Calculated properties

FeIr2Mo (No. 47), using the CrFeIr2 cell parameters by DFT (r2SCAN) -> average nearest-neighbour interatomic distance 2.620 angstrom, ⟨d⟩ from the Mo site to its 12 NNs 2.691 angstrom